crystal  symmetry  method  crystal density [g/cc]  E$_{compound}$ − E$_{competing}$ phases [meV/atom]  atomisation energy per atom [eV atom⁻¹]
Fe$_{2}$Se$_{3}$S  P2$_{1}$, No. 4  r2SCAN+rVV10  6.78  20  3.88